Simulation summary

| crystal | system | method | remark | in-plane polar displacement of cations relative to anions at the film centre (magnitude) [Å] | out-of-plane cation–anion polar displacement magnitude δ<sub>⊥</sub> at the film center [Å] |
|---|---|---|---|---|---|
| M-phase (P21/c) HfO<sub>2</sub> (010) film with 4 layers of metal ions and vacuum on both sides | clean surface | r2SCAN+rVV10 | not checked against measurements; it may have no barrier to the lower form; only metastable | 0.079 | 0.000 |